Relaxed structures from a DFT study of Ca on Ga's site at the threading screw (c-type) dislocation in GaN (P63mc)

They can include metastable forms and reference structures, such as a clean host or a free molecule. Learned potentials proposed many of the starting structures, and made any amorphous part.

The defect in the dipole's cell (CaGa335N336, charge -1), relaxed in r2SCAN:
672
Lattice="17.5781 -19.2567 2.5678 20.6375 19.2567 -2.5087 0 0 10.3674" pbc="T T T"
N 16.966 10.534 -1.319
N 23.312 10.568 -1.302
N 15.376 13.298 -1.339
N 24.897 13.329 -1.28
N 20.136 10.557 -1.23
N 18.54 13.321 -1.144
N 21.721 13.328 -1.135
N 23.294 16.092 -0.961
Ga 13.747 8.701 -0.914
Ga 26.522 8.722 -0.903
N 20.112 16.088 -0.893
Ga 15.342 11.455 -0.775
Ga 15.34 5.95 -0.664
Ga 24.913 5.987 -0.718
Ga 16.939 8.702 -0.678
Ga 23.326 8.728 -0.679
Ga 24.926 11.473 -0.73
Ga 20.132 8.718 -0.6
Ga 18.531 11.462 -0.595
Ga 21.729 11.47 -0.584
Ga 18.537 5.963 -0.524
Ga 21.727 5.977 -0.541
Ga 16.917 14.218 -0.514
Ga 23.323 14.219 -0.488
Ga 20.123 14.213 -0.42
Ga 16.945 3.213 -0.347
Ga 20.133 3.224 -0.317
N 4.248 3.239 -0.234
Ga 18.504 16.954 -0.163
Ga 21.704 16.961 -0.183
Ga 12.192 0.462 0.014
Ga 15.374 0.466 -0.026
Ga 18.55 0.469 -0.031
N 7.493 3.229 0.064
N 32.801 3.193 0.076
N 9.26 0.386 0.236
Ga 2.634 2.287 0.259
Ga 5.828 2.286 0.365
Ga 13.82 -2.284 0.47
Ga 26.483 -2.28 0.475
Ga 34.453 2.255 0.471
N 9.051 5.949 0.5
N 31.224 5.957 0.483
N 29.565 3.189 0.632
Ga 24.971 -5.025 0.724
N 10.621 8.704 0.691
N 29.657 8.732 0.729
N 8.947 -3.147 0.78
Ga 31.229 2.23 0.763
N 10.735 3.212 0.805
N 7.431 -5.927 0.923
Ga 12.242 -5.025 0.904
Ga 10.632 -2.244 0.936
Ga 9.049 2.384 0.874
Ga 7.394 5.033 0.875
Ga 32.863 5.017 0.883
N 28.058 5.972 0.899
N 12.218 5.942 0.968
N 13.793 8.691 1.042
Ga 10.649 -7.773 1.141
Ga 28.143 -4.929 1.134
Ga 8.987 7.782 1.144
N 26.484 8.737 1.053
N 26.428 3.248 1.235
N 24.874 5.989 1.233
N 15.402 11.424 1.179
N 24.901 11.498 1.226
N 5.815 -3.166 1.329
N 31.323 -3.143 1.297
Ga 29.691 5.008 1.305
N 15.366 5.918 1.292
N 16.964 8.681 1.276
N 23.302 8.735 1.273
Ga 29.734 -7.773 1.445
Ga 9.063 -4.987 1.365
N 27.87 0.459 1.4
N 13.793 3.136 1.429
Ga 10.581 5.024 1.388
N 18.543 5.933 1.43
N 21.712 5.959 1.412
N 20.132 8.71 1.353
N 18.556 11.461 1.359
N 21.724 11.483 1.368
N 16.994 14.22 1.443
Ga 7.478 -7.774 1.496
N 23.293 3.205 1.541
Ga 12.162 7.786 1.535
Ga 28.112 7.801 1.529
N 20.148 14.233 1.533
N 23.315 14.251 1.467
N 34.498 -3.147 1.62
N 16.96 3.165 1.61
N 20.132 3.183 1.638
Ga 31.317 -4.987 1.725
Ca 29.514 -1.427 1.661
N 7.162 -0.373 1.673
Ga 28.036 2.271 1.728
Ga 13.761 10.529 1.658
Ga 26.524 10.565 1.711
Ga 5.878 -5.034 1.793
N 4.165 -0.393 1.828
N 24.844 0.44 1.824
Ga 26.5 5.08 1.761
Ga 15.345 7.778 1.84
Ga 24.919 7.824 1.825
N 18.589 16.991 1.79
N 21.733 16.999 1.771
Ga 7.398 -2.254 1.898
N 1.021 -0.411 1.898
N 15.401 0.394 1.93
N 18.563 0.417 1.925
N 21.721 0.428 1.904
Ga 13.748 5.026 1.862
Ga 16.957 10.515 1.911
Ga 23.332 10.563 1.928
Ga 15.393 13.229 1.889
Ga 24.934 13.315 1.948
N 36.049 -0.409 2.007
N 32.761 -0.318 2.05
N 12.245 0.29 1.969
Ga 12.225 2.219 2.048
Ga 23.324 5.068 2.035
Ga 18.543 7.786 1.993
Ga 21.733 7.808 1.986
Ga 20.141 10.544 1.999
Ga 16.945 5.039 2.083
Ga 20.138 5.05 2.134
Ga 18.554 13.278 2.081
Ga 21.741 13.298 2.093
Ga 4.251 -2.283 2.209
N 20.193 -2.331 2.216
N 2.623 2.348 2.214
Ga 24.913 2.329 2.168
N 18.609 -16.026 2.284
N 17.006 -2.34 2.254
N 23.392 -2.328 2.263
Ga 32.819 -2.285 2.263
Ga 8.804 0.344 2.314
Ga 15.374 2.286 2.302
Ga 21.735 2.308 2.334
N 5.806 2.377 2.314
Ga 20.156 16.031 2.335
Ga 23.337 16.051 2.265
N 15.393 -16.037 2.36
N 13.831 -2.363 2.422
N 26.632 -2.306 2.448
Ga 18.554 2.298 2.364
N 34.452 2.349 2.426
N 17.002 -13.293 2.525
N 20.213 -13.286 2.522
N 18.61 -5.076 2.459
N 21.81 -5.071 2.49
Ga 26.494 -0.391 2.496
N 18.609 -10.551 2.608
N 17.01 -7.816 2.622
N 20.213 -7.811 2.599
N 15.416 -5.083 2.572
Ga 23.321 -0.435 2.638
Ga 2.603 0.459 2.619
Ga 5.718 0.472 2.599
N 13.791 -13.296 2.681
N 23.425 -13.29 2.694
N 15.405 -10.555 2.692
N 21.817 -10.547 2.678
N 23.417 -7.801 2.73
N 25.019 -5.048 2.683
Ga 13.84 -0.461 2.741
Ga 16.994 -0.456 2.674
Ga 20.159 -0.449 2.654
Ga 37.653 0.451 2.722
N 31.259 2.504 2.724
N 13.812 -7.818 2.793
Ga 34.449 0.443 2.782
N 8.964 2.27 2.83
N 7.422 5.057 2.828
N 32.864 5.116 2.833
Ga 17.015 -16.978 2.851
N 12.199 -10.542 2.916
N 25.019 -10.549 2.907
N 12.231 -5.092 2.856
Ga 18.611 -3.204 2.946
N 10.679 -2.421 2.896
N 26.615 -7.787 3.014
Ga 21.801 -3.193 2.957
Ga 4.205 3.211 2.992
Ga 18.609 -14.222 3.082
N 10.61 -7.772 3.098
N 28.255 -5.026 3.117
Ga 15.44 -3.213 3.05
Ga 25.033 -3.146 3.087
Ga 10.716 -0.535 3.105
Ga 31.319 0.673 3.124
N 9.032 7.761 3.102
Ga 15.418 -14.231 3.161
Ga 21.795 -14.219 3.157
Ga 17.018 -11.472 3.248
Ga 20.205 -11.464 3.242
Ga 18.616 -8.712 3.248
Ga 17.028 -5.962 3.188
Ga 20.212 -5.952 3.153
Ga 15.432 -8.72 3.341
Ga 21.803 -8.703 3.306
Ga 23.404 -5.933 3.267
N 9.012 -4.991 3.325
Ga 7.378 3.179 3.277
Ga 32.912 3.253 3.298
N 29.641 5.068 3.263
Ga 13.827 -11.471 3.4
Ga 23.388 -11.463 3.397
N 29.796 -7.805 3.405
Ga 13.853 -5.976 3.377
Ga 12.301 -3.242 3.358
N 10.626 4.967 3.35
Ga 24.985 -8.7 3.515
N 7.435 -7.753 3.454
N 29.487 0.165 3.46
N 12.205 7.745 3.493
N 28.069 7.812 3.486
Ga 12.239 -8.708 3.571
Ga 26.588 -5.92 3.551
N 13.802 10.511 3.614
Ga 10.646 -11.474 3.684
Ga 10.656 -5.936 3.725
N 31.463 -5.107 3.682
Ga 28.438 -3.24 3.75
N 27.911 2.459 3.665
N 26.433 5.114 3.716
Ga 8.979 5.924 3.724
Ga 31.289 5.96 3.709
N 26.489 10.572 3.667
N 5.849 -4.981 3.752
Ga 29.656 3.223 3.843
N 13.793 4.982 3.82
N 15.379 7.756 3.796
N 24.884 7.832 3.779
N 15.408 13.267 3.844
Ga 9.064 -8.698 3.899
Ga 28.155 -8.709 3.86
N 30.105 -2.342 3.859
N 7.433 -2.172 3.856
N 18.554 7.774 3.946
N 21.721 7.799 3.94
Ga 10.573 8.694 3.918
N 16.977 10.521 3.865
N 23.311 10.574 3.882
N 24.9 13.331 3.904
Ga 29.787 -5.978 4.038
Ga 9.082 -3.167 3.983
N 12.238 2.175 3.993
Ga 10.564 3.137 3.999
N 16.963 5.008 4.038
N 23.294 5.048 3.99
Ga 29.702 8.724 3.957
N 20.142 10.551 3.953
N 18.56 13.304 4.037
N 21.728 13.325 4.048
Ga 7.481 -5.933 4.15
N 24.857 2.296 4.126
N 20.133 5.025 4.087
Ga 28.103 5.979 4.126
N 4.264 -2.234 4.165
N 33.072 -2.24 4.226
Ga 12.153 5.928 4.196
N 23.302 16.091 4.222
N 15.377 2.244 4.255
N 18.55 2.261 4.319
N 21.714 2.272 4.288
Ga 13.752 8.688 4.273
Ga 26.519 8.732 4.281
N 20.132 16.077 4.292
Ga 15.356 11.427 4.417
Ga 31.516 -3.362 4.511
N 26.496 -0.433 4.488
N 5.857 0.535 4.53
Ga 28.034 0.703 4.481
Ga 26.443 3.328 4.484
Ga 15.343 5.944 4.52
Ga 24.898 6.016 4.469
Ga 16.944 8.692 4.508
Ga 23.321 8.737 4.507
Ga 24.927 11.476 4.455
Ga 5.904 -3.179 4.553
N 16.971 -0.494 4.629
N 20.155 -0.485 4.608
N 23.328 -0.479 4.592
N 2.666 0.502 4.571
Ga 21.725 5.977 4.643
Ga 20.134 8.714 4.585
Ga 18.54 11.451 4.592
Ga 21.731 11.47 4.601
N 13.772 -0.511 4.697
N 34.617 0.507 4.731
N 37.724 0.498 4.673
Ga 13.741 3.197 4.652
Ga 18.539 5.958 4.661
Ga 16.948 14.187 4.677
Ga 23.326 14.218 4.697
N 17.011 -16.919 4.806
Ga 34.574 -3.244 4.832
Ga 16.95 3.209 4.837
Ga 23.314 3.238 4.77
Ga 20.134 14.205 4.767
N 18.594 -3.229 4.9
N 21.802 -3.225 4.913
Ga 30.208 -0.723 4.937
Ga 7.512 -0.405 4.91
N 4.256 3.24 4.949
Ga 20.139 3.219 4.867
N 18.609 -14.177 5.036
N 15.388 -3.234 5.006
Ga 24.935 0.503 5.024
N 31.65 0.577 5.018
Ga 18.531 16.938 5.024
Ga 21.715 16.958 5.004
N 15.412 -14.179 5.115
N 21.803 -14.17 5.11
N 17.005 -5.967 5.142
N 20.212 -5.965 5.107
N 25.029 -3.213 5.052
Ga 1.091 -0.466 5.126
Ga 4.273 -0.453 5.062
N 10.464 -0.407 5.086
Ga 21.751 0.477 5.13
N 17.01 -11.441 5.201
N 20.211 -11.439 5.195
N 18.611 -8.703 5.201
N 23.423 -5.963 5.224
Ga 36.168 -0.482 5.224
Ga 12.197 0.462 5.198
Ga 15.382 0.465 5.158
Ga 18.568 0.467 5.153
N 7.497 3.228 5.247
N 15.408 -8.7 5.294
N 21.816 -8.705 5.26
N 13.796 -5.962 5.334
N 12.165 -3.207 5.322
Ga 33.118 -0.524 5.28
N 32.884 3.271 5.257
N 23.41 -11.454 5.351
N 13.813 -11.428 5.354
Ga 20.197 -2.28 5.441
N 9.265 0.388 5.42
Ga 2.645 2.287 5.442
Ga 18.608 -16.05 5.511
N 12.202 -8.696 5.528
N 25.012 -8.73 5.471
N 26.612 -5.995 5.51
Ga 17.007 -2.285 5.482
Ga 23.393 -2.264 5.478
Ga 5.833 2.285 5.549
Ga 15.429 -16.057 5.588
N 10.613 -11.448 5.641
Ga 34.499 2.275 5.645
N 10.592 -5.933 5.685
Ga 18.614 -5.034 5.688
Ga 21.804 -5.027 5.719
N 28.239 -3.291 5.667
Ga 13.824 -2.284 5.654
Ga 26.597 -2.258 5.66
N 9.052 5.945 5.684
N 31.241 5.965 5.67
Ga 17.019 -13.299 5.754
Ga 20.199 -13.294 5.751
Ga 18.612 -10.541 5.838
N 28.203 -8.739 5.818
Ga 20.208 -7.784 5.828
Ga 15.427 -5.038 5.801
N 29.642 3.172 5.808
Ga 13.847 -13.28 5.908
Ga 23.378 -13.303 5.92
Ga 15.431 -10.538 5.922
Ga 21.797 -10.54 5.906
N 9.022 -8.693 5.855
Ga 17.023 -7.787 5.852
Ga 24.992 -5.015 5.906
N 10.62 8.695 5.874
N 29.658 8.73 5.914
Ga 13.835 -7.789 6.023
Ga 23.395 -7.782 5.956
N 29.821 -5.987 5.996
N 8.95 -3.146 5.963
Ga 31.35 2.288 5.953
N 10.739 3.212 5.99
Ga 24.978 -10.558 6.133
Ga 12.241 -10.539 6.143
N 7.433 -5.923 6.106
Ga 12.244 -5.022 6.087
Ga 10.635 -2.243 6.12
Ga 9.052 2.384 6.059
Ga 7.395 5.031 6.059
Ga 32.897 5.05 6.066
N 28.072 5.955 6.084
Ga 26.561 -7.803 6.239
N 12.22 5.941 6.152
N 13.793 8.691 6.228
N 26.487 8.73 6.238
Ga 10.651 -7.769 6.324
Ga 28.133 -5.102 6.345
Ga 8.986 7.777 6.328
N 31.466 -3.247 6.441
N 26.492 3.172 6.433
N 24.897 5.961 6.423
N 15.389 11.441 6.368
N 24.9 11.497 6.41
Ga 9.065 -4.984 6.548
N 5.819 -3.164 6.513
Ga 29.711 4.998 6.479
N 15.369 5.918 6.477
N 16.962 8.687 6.461
N 20.135 8.709 6.538
N 23.31 8.726 6.46
N 18.551 11.465 6.545
Ga 29.747 -7.811 6.636
N 28.213 0.285 6.574
N 13.796 3.136 6.613
Ga 10.582 5.023 6.573
N 18.546 5.934 6.615
N 21.722 5.952 6.597
N 21.723 11.483 6.554
N 16.969 14.223 6.629
Ga 7.479 -7.77 6.681
Ga 29.711 -2.498 6.734
N 23.32 3.186 6.727
Ga 12.162 7.784 6.72
Ga 28.115 7.791 6.711
N 20.134 14.236 6.72
N 23.308 14.252 6.652
N 34.548 -3.19 6.793
N 16.965 3.165 6.794
N 20.143 3.18 6.822
Ga 13.754 10.531 6.846
Ga 31.355 -5.1 6.947
N 7.167 -0.371 6.857
N 29.509 -0.398 6.86
Ga 28.13 2.232 6.89
Ga 26.527 5.043 6.949
Ga 26.524 10.561 6.895
Ga 5.88 -5.032 6.978
N 4.174 -0.393 7.012
N 24.952 0.403 6.986
Ga 13.749 5.026 7.046
Ga 15.345 7.779 7.025
Ga 24.928 7.808 7.011
N 18.528 16.986 6.977
N 21.707 16.999 6.958
Ga 7.4 -2.252 7.082
N 1.045 -0.416 7.082
N 15.407 0.394 7.113
N 18.577 0.417 7.108
N 21.758 0.423 7.084
Ga 16.947 10.526 7.097
Ga 23.332 10.56 7.112
Ga 15.351 13.262 7.082
Ga 24.929 13.315 7.132
N 32.991 -0.454 7.242
N 36.113 -0.427 7.186
N 12.249 0.291 7.152
Ga 12.226 2.22 7.232
Ga 23.334 5.055 7.22
Ga 18.542 7.789 7.177
Ga 21.736 7.803 7.17
Ga 20.137 10.546 7.184
Ga 16.947 5.039 7.267
Ga 20.142 5.049 7.318
Ga 18.534 13.286 7.27
Ga 21.731 13.301 7.279
Ga 4.255 -2.282 7.394
N 17.009 -2.339 7.436
N 20.197 -2.33 7.396
N 23.394 -2.336 7.436
N 2.628 2.348 7.399
Ga 24.935 2.296 7.359
Ga 23.321 16.054 7.45
N 15.431 -16.017 7.545
N 18.627 -16.019 7.466
Ga 32.92 -2.37 7.494
Ga 8.808 0.347 7.499
Ga 15.377 2.286 7.485
Ga 18.559 2.298 7.548
Ga 21.747 2.304 7.519
N 5.809 2.379 7.499
Ga 20.119 16.039 7.52
N 18.61 -5.073 7.642
N 13.833 -2.362 7.605
N 26.618 -2.398 7.631
N 34.464 2.317 7.611
N 17.015 -13.283 7.709
N 20.218 -13.284 7.705
N 21.807 -5.071 7.674
N 18.612 -10.547 7.791
N 17.013 -7.811 7.805
N 20.212 -7.81 7.782
N 15.416 -5.081 7.755
Ga 26.522 -0.488 7.752
Ga 20.175 -0.448 7.835
Ga 23.359 -0.443 7.817
Ga 2.615 0.459 7.806
Ga 5.724 0.473 7.784
N 13.817 -13.267 7.865
N 23.427 -13.293 7.877
N 15.412 -10.543 7.875
N 21.816 -10.55 7.86
N 23.411 -7.812 7.911
N 25.007 -5.076 7.86
Ga 13.843 -0.46 7.924
Ga 17 -0.455 7.856
Ga 37.684 0.447 7.913
N 31.27 2.369 7.921
Ga 17.04 -16.972 8.035
N 13.813 -7.815 7.977
N 12.231 -5.091 8.04
Ga 34.554 0.421 8.003
N 8.965 2.272 8.015
N 7.423 5.059 8.012
N 32.857 5.073 8.025
N 25.014 -10.562 8.089
N 12.203 -10.536 8.101
Ga 18.612 -3.202 8.129
Ga 21.794 -3.193 8.14
N 10.678 -2.421 8.08
Ga 31.561 0.527 8.069
N 26.597 -7.823 8.195
Ga 15.441 -3.211 8.234
Ga 4.208 3.213 8.177
Ga 15.433 -14.217 8.343
Ga 18.617 -14.218 8.266
Ga 21.798 -14.22 8.341
N 10.609 -7.771 8.282
Ga 20.209 -5.952 8.337
N 28.199 -5.133 8.277
Ga 24.978 -3.18 8.281
Ga 10.719 -0.535 8.288
N 9.032 7.763 8.286
Ga 17.022 -11.466 8.431
Ga 20.205 -11.464 8.426
Ga 18.616 -8.71 8.432
Ga 17.028 -5.959 8.372
N 29.641 5.009 8.442
Ga 15.434 -8.714 8.525
Ga 21.798 -8.707 8.49
Ga 23.391 -5.947 8.452
N 9.01 -4.99 8.51
Ga 12.301 -3.241 8.542
Ga 7.379 3.181 8.461
Ga 32.901 3.208 8.489
N 10.626 4.97 8.534
Ga 13.837 -11.455 8.586
Ga 23.385 -11.469 8.582
N 7.434 -7.754 8.638
N 29.79 -7.815 8.591
Ga 13.853 -5.974 8.561
N 29.883 -2.516 8.648
Ga 24.971 -8.719 8.704
N 12.204 7.749 8.677
N 28.071 7.79 8.668
Ga 12.239 -8.705 8.756
Ga 26.548 -5.974 8.766
Ga 28.106 -3.294 8.82
N 27.949 2.25 8.84
N 13.788 10.528 8.8
Ga 10.649 -11.47 8.869
Ga 10.655 -5.935 8.909
N 31.4 -5.077 8.891
N 5.845 -4.98 8.936
N 26.455 5.05 8.898
Ga 8.98 5.927 8.909
Ga 31.28 5.935 8.893
N 26.489 10.564 8.851
Ga 28.148 -8.72 9.045
N 7.427 -2.171 9.041
Ga 29.577 -0.693 8.984
N 13.792 4.984 9.003
N 15.374 7.763 8.98
N 24.892 7.81 8.963
Ga 9.063 -8.699 9.083
Ga 29.624 3.172 9.054
N 18.55 7.78 9.129
N 21.721 7.799 9.123
Ga 10.573 8.702 9.101
Ga 29.701 8.713 9.141
Ga 29.737 -5.982 9.237
Ga 9.079 -3.166 9.168
N 12.236 2.176 9.176
Ga 10.563 3.138 9.182
N 16.96 5.012 9.221
N 23.295 5.042 9.172
Ga 7.478 -5.933 9.334
N 24.848 2.271 9.309
N 20.131 5.029 9.27
Ga 28.106 5.956 9.312
N 32.941 -2.296 9.429
N 4.253 -2.234 9.35
N 15.373 2.245 9.438
Ga 12.152 5.932 9.379
N 18.544 2.264 9.502
N 21.706 2.275 9.472
Ga 31.296 -3.283 9.746
Ga 5.896 -3.178 9.738
N 26.257 -0.563 9.668
N 5.846 0.534 9.716
Ga 26.481 3.247 9.659
N 16.958 -0.494 9.81
N 20.123 -0.488 9.787
N 23.248 -0.492 9.764
N 2.641 0.499 9.758
Ga 13.738 3.2 9.835
N 13.766 -0.511 9.88
Ga 27.846 0.496 9.907
N 37.66 0.484 9.867
N 17.02 -16.924 9.993
Ga 34.494 -3.237 10.033
N 31.185 0.312 9.984
N 34.455 0.462 9.955
Ga 23.313 3.238 9.954
N 18.578 -3.233 10.083
N 21.763 -3.234 10.095
Ga 7.504 -0.406 10.095
N 18.609 -14.177 10.22
N 24.924 -3.252 10.232
N 15.381 -3.236 10.19
Ga 4.257 -0.452 10.246
Ga 24.829 0.495 10.242
N 15.411 -14.186 10.299
N 21.804 -14.169 10.295
N 16.999 -5.971 10.326
N 20.202 -5.971 10.291
Ga 1.054 -0.466 10.312
N 10.46 -0.408 10.271
Ga 21.706 0.48 10.315
N 17.007 -11.445 10.385
N 20.209 -11.441 10.379
N 18.607 -8.707 10.385
N 21.811 -8.711 10.444
N 23.405 -5.979 10.408
Ga 32.838 -0.531 10.43
Ga 36.074 -0.488 10.422
N 23.41 -11.453 10.536
N 13.807 -11.443 10.541
N 15.404 -8.706 10.479
N 13.792 -5.966 10.518
N 12.161 -3.209 10.506
Ga 20.174 -2.281 10.627
Ga 18.612 -16.05 10.696
N 12.198 -8.705 10.712
N 25.013 -8.728 10.66
N 26.608 -5.979 10.719
N 28.099 -3.213 10.685
Ga 16.997 -2.286 10.666
Ga 23.34 -2.267 10.67
Ga 15.431 -16.062 10.77
N 10.608 -11.469 10.826
Ga 17.017 -13.302 10.939
Ga 20.198 -13.295 10.935
N 10.589 -5.937 10.869
Ga 18.607 -5.037 10.873
Ga 21.793 -5.032 10.902
Ga 18.61 -10.544 11.022
N 9.021 -8.701 11.039
N 28.2 -8.734 11.002
Ga 17.019 -7.791 11.037
Ga 20.205 -7.788 11.013
Ga 15.423 -5.04 10.985
Ga 13.838 -13.298 11.094
Ga 23.379 -13.301 11.104
Ga 15.426 -10.546 11.106
Ga 21.795 -10.542 11.091
Ga 23.39 -7.788 11.142
Ga 13.832 -7.793 11.207
N 29.779 -5.948 11.188
Ga 24.98 -10.554 11.318
Ga 12.236 -10.549 11.327
Ga 26.568 -7.781 11.425
